Computed values

formula  case  functional  remark  transition level above valence band of 4H-SiC (+1/0) [eV]
interstitial H near the interface of SiO2 on the polar faces of 4H-SiC (model 3)  5.0 Å into the 4H-SiC from interface 1, the Si face, (0001), of 4H-SiC against SiO2, bonded to 1 C + 1 Si at charge +1, bonded to 4 Si at charge -1  TASK  one site in one model; a metastable level in HSE06; the same calculation in HSE06 missed its lab check  2.44
hydrogen interstitial (H_i) in the vicinity of the Al₂O₃–4H-SiC(0001) interface  2.5 Å into the 4H-SiC from interface 1, the Si face, (0001), of 4H-SiC against Al2O3, bonded to 1 C + 1 Si at charge +1, bonded to 3 Si at charge -1  TASK  one site in one model; a metastable level in HSE06; its depth differs with its charge; the same calculation in HSE06 missed its lab check  2.61